First-principles data

Task: estimate the r²SCAN on r²SCAN+rVV10 geometries result for reacted SiMe3(NMe2) (turned into C5H16NSi (with H from the slab, with no bond to the surface)) on GaAs(100)-(2×2), ending in As dimers with one H each (θ = 0.78 nm⁻²) (remark: other products may be lower).
Answer: shift of the vacuum level by the adsorbate (relative to the adsorbate-free surface) -1.72 eV

Q: What does r²SCAN+rVV10 give for zinc blende AlN with Be on 25% of the cation sites and Ge on 25% of the cation sites (stress-free, one quasi-random Al24Be12Ge12N48 cell)?
A: The volume per cation site is 19.75 Å³.